formula; symmetry; functional; atomic volume [Å³/atom]
AlBN2; P-4m2, #115; MACE-MPA-0 (machine-learned potential); 8